Calculated properties

At the r2SCAN level, ThOSe [P4/nmm] shows an incompressibility of 125 GPa.
At the r2SCAN level, tetragonal intermetallic ScMn$_2$Ga$_5$ [I4/mmm] shows a shear modulus μ of 64 GPa and a Young's modulus of 154 GPa.
At the r2SCAN+rVV10 level, tetragonal Cu$_2$AsS$_4$ [I$\bar{4}$2m] (remark: the magnetic order is undecided) shows a magnetic moment of 0.1 μB/atom.
According to Meep, on r2SCAN, SrZn2Al4 [Cmmm] has a wire-grid PER at 248 nm of 17.8 dB and a TM transmittance of the wire-grid polarizer at 248 nm of 57 %.
According to r2SCAN+rVV10, the (121) surface of MgCdGe2P4 [I-4] has a γ$_{surf}$ of 1.0 J m⁻².
At the an independent-particle absorption spectrum (r2SCAN+U, shifted to HSE06's gap) level, triclinic Cu$_3$ZnV$_4$O$_{14}$ (copper zinc vanadium oxide) [P1] (gap: HSE06, wavelength: 589, thickness: 500) shows a calculated blueshift of the optical absorption onset from the electronic band gap of 0.30 eV, a refractive index n (λ = 589 nm) of 2.13 and a Δn at 589 nm of 0.207.
According to r2SCAN, rhombohedral intermetallic Hf$_2$MnAl$_3$ [R$\bar{3}$m] has an incompressibility of 121 GPa.
According to HSE06, tetragonal InAs (indium arsenide) [P4$_2$/mnm] has a calculated band-gap energy of 0.6 eV. In experiments on InAs (phase not stated), the band gap is 0.36 eV (typical value).
According to r2SCAN, orthorhombic Pd$_3$Ge$_2$ (palladium germanide) [Cmcm] has a volumetric mass density of 9.75 g/cm^3, an energy relative to competing phases of 40 meV/atom, a cohesive energy of the solid of 4.45 eV atom⁻¹ and a density of states at the Fermi level of 0.29 per eV per atom.
According to r2SCAN, trigonal ZrTe$_2$ (zirconium telluride) [P$\bar{3}$m1] has a root mean square Fermi velocity of 4.95 10⁵ m/s, a ħω_p,a of 2.64 eV, a plasma frequency along the b axis of 2.64 eV, an ω$_p$ (E ∥ c) of 1.53 eV and an average in-plane plasma frequency (r2SCAN) of 2.64 eV.
According to HSE06, on the structure from r2SCAN+U, MgNiP2O7 [C2] has an optical permittivity ε$_{opt}$ of 2.85.
At the r2SCAN with independent particles and HSE06's gap, where absorption reaches 1 per μm level, orthorhombic Sr$_2$CdP$_2$ (strontium cadmium phosphide) [Cmc2$_1$] shows an optical absorption edge taken at α = 1 μm⁻¹ of 1.83 eV.
At the HSE06, with a core hole level, orthorhombic perovskite BaCeO$_3$ [Pnma] shows a maximum O 1s XPS binding-energy difference ΔBE between sites (HSE06) of 0.05 eV.
According to Boltzmann equation in r2SCAN+rVV10, with Zn's mass set to 40, ZnIn2SnP4 [I-42m] (temperature: 300, mass of: Zn, mass: 40.0) has a share of κ$_{lat}$ due to interband phonon tunnelling at room temperature (r2SCAN, Boltzmann equation, mass substitution on one element) of 0.14 %, a r2SCAN BTE 4ph share of heat-carrying phonon scattering at room temperature with mass substitution on one element of 26.3 %, a mean free path above which phonons carry half of the heat at room temperature (Boltzmann transport equation, r²SCAN, altered mass for one element) of 488.4 nm, a κ$_L$ along a at room temperature (BTE, r2SCAN, one element's mass modified) of 38.38 W/(m·K), a r2SCAN lattice thermal conductivity κ$_{lat}$ in the b direction at room temperature from the Boltzmann transport equation with one element's mass altered of 38.38 W/(m·K) and a c-axis lattice thermal conductivity at room temperature from the Boltzmann transport equation in r2SCAN with the atomic mass of one element altered of 38.49 W/(m·K).
According to r2SCAN, the (010) surface of monoclinic RbGaI$_3$ (rubidium gallium iodide) [P2$_1$/c] has a γ$_{surf}$ of 0.1 J m⁻².
At the ensemble Monte Carlo (on r2SCAN's valleys corrected by HSE06) level, monoclinic Ga$_3$AlN$_4$ (gallium aluminum nitride) [Pm] shows a drop in electron drift velocity from its peak to its value at twice the peak field of 34 %, a peak electron drift velocity of 2.98 10⁷ cm/s, an electric field to reach 90% of the maximum electron drift velocity of 170 kV/cm, a Monte Carlo electron mobility along the field of 1600 cm²/Vs, an electric field at peak electron drift velocity of 240 kV/cm and an average energy per electron in an electric field of 300 kV/cm of 0.867 eV.
According to r2SCAN+rVV10, rhombohedral GaAlSbAs [R3m] has a volumetric mass density of 4.72 g/cm^3, an energy relative to competing phases of 104 meV/atom, a cohesive energy of the solid of 3.46 eV atom⁻¹ and a density of states at the Fermi level of 0.00 per eV per atom.
According to AMSET without the carriers' screening of phonons (r2SCAN's bands fitted to HSE06's, with spin-orbit coupling), rhombohedral TlLaSe$_2$ (thallium lanthanum selenide) [R$\bar{3}$m] has a relative contribution of polar optical phonons to electron scattering in the pure crystal at 600 K of 98 %, an n-type power factor anisotropy at 600 K (AMSET, best-axis peak over worst-axis value at the same doping) of 2.5, a maximum n-type power factor along the best axis at 600 K (AMSET) of 11.6 μW/(cm K²), an electrical conductivity at an electron concentration of 10¹⁹ cm⁻³ and 600 K (AMSET) of 5 S/cm and an AMSET carrier mobility at an n-type doping level of 10¹⁹ cm⁻³ and T = 600 K of 3 cm²/Vs.
According to r2SCAN, orthorhombic Ti$_3$Nb$_2$B$_6$ (titanium niobium boride) [Cmmm] has a principal plasma energy ratio ħω_p,mid/ħω_p,max of 0.70, a solar absorptance α$_s$ (flat surface) of 47 %, a luminous transmittance in daylight (10 nm film) of 24 %, a plasmonic figure of merit −ε′/ε″ at 633 nm of 0.00, a R(633 nm) of 48 % and an absolute reflectance anisotropy between polarizations at 633 nm of 4 points.
According to the Boltzmann equation for a metal (on r2SCAN's electron-phonon coupling, with PBEsol's spin-orbit correction), PtPb2 [Fm-3m] has a r2SCAN electron mean free path at room temperature, including any spin-orbit correction of 6.9 nm, a phonon-limited electrical resistivity at room temperature (r2SCAN, including any spin-orbit correction) of 21.33 uOhm cm, a line resistivity at 8 nm linewidth and 300 K (square cross-section, r2SCAN with any spin-orbit coupling correction) of 30.0 uOhm cm, a Drude scattering time τ at room temperature of 7.27 fs, a r2SCAN electrical resistivity anisotropy ratio (max/min, including any SOC correction) of 1.00 and a ρ$_{ph}$(300 K) along the best-conducting direction (r2SCAN, SOC-corrected where applicable) of 21.33 uOhm cm.
According to optB86b-vdW, trigonal intermetallic MgIr$_2$Sn$_2$ [P$\bar{3}$m1] has a magnetic moment of 0.0 μB/atom.
At the r2SCAN level, T′-phase Sm$_2$CuO$_4$ shows an incompressibility of 157 GPa.
At the r2SCAN+U level, ZnNi3B4O10 [P1] shows an atomic volume of 9 Å³/atom.
At the r2SCAN level, trigonal La$_2$TeS$_2$ [P$\bar{3}$m1] shows a magnetic moment of 0.0 μB/atom.
According to Boltzmann equation in PET-MAD, on a structure that the potential relaxed and DFT didn't, ZnTiO3 [R3c] (temperature: 300) has a coherence (tunnelling) conductivity normalised to total κ$_L$ at room temperature (BTE, MLIP force constants) of 11.30 %, a MLIP-BTE ratio of four-phonon to total scattering for heat-conducting modes at room temperature of 9.9 %, a phonon MFP at 50% of cumulative κ$_L$ at room temperature from the Boltzmann transport equation with an MLIP of 27.7 nm, a lattice thermal conductivity along the a axis at room temperature from the Boltzmann transport equation with a machine learning interatomic potential of 5.18 W/(m·K), a lattice thermal conductivity along the b axis at room temperature from the Boltzmann transport equation with a machine-learning potential of 5.18 W/(m·K) and a lattice thermal conductivity along [001] at room temperature obtained by solving the BTE with MLIP force constants of 5.58 W/(m·K).
According to r2SCAN+rVV10, trigonal Ca$_2$HfN$_2$ (calcium hafnium nitride) [P$\bar{3}$m1] has a formation energy from the elements of -1.4 eV atom⁻¹.
At the r2SCAN level, the (001) surface of tetragonal Hf$_2$Ge (hafnium germanide) [I4/mcm] shows a γ$_{surf}$ of 2.2 J m⁻².
At the HSE06 level, trigonal AgHg$_2$SbF$_6$ [P$\bar{3}$1m] shows a calculated band-gap energy of 0.0 eV.
According to r2SCAN, tetragonal intermetallic YAgIn$_2$ [I4/mmm] has a formation energy from the elements of -0.5 eV atom⁻¹.
At the r2SCAN level, the (101) surface of tetragonal YCu$_4$Si$_3$ (yttrium copper silicide) [P4/mmm] shows a γ$_{surf}$ of 1.4 J m⁻².
At the HSE06 level, orthorhombic CdTi$_2$O$_5$ (cadmium titanium oxide) [Cmcm] shows a calculated band-gap energy of 4.2 eV.
According to r2SCAN, Cu4Te5Se [Pmmn] has an intrinsic resistivity at 300 K of 80 uOhm cm.